At the ωB97X-D3(BJ) level, gaseous WO(CH3O)2F2 shows a magnitude of the dipole moment of 3.63 D.
At the ωB97X-D3(BJ) level, gaseous SiH2Br2 shows a magnitude of the dipole moment of 1.16 D.
At the ωB97X-D3(BJ) level, gaseous Si(N(CH3)2)3(SCH3) shows a magnitude of the dipole moment of 1.79 D.
At the ωB97X-D3(BJ) level, gaseous InClI2 shows a magnitude of the dipole moment of 1.22 D.
At the ωB97X-D3(BJ) level, gaseous Co(EtCp)(HCOO) (remark: a ground state's spin is unsure) shows a magnitude of the dipole moment of 1.07 D.
At the ωB97X-D3(BJ) level, gaseous Nb(CH3O)4(HCOO) shows a magnitude of the dipole moment of 0.61 D.
At the ωB97M-V without VV10//ωB97X-D3(BJ) level, gaseous V(SMe)4 (name: tetrakis(methanethiolato)vanadium) shows a permanent electric dipole moment of 0.01 D.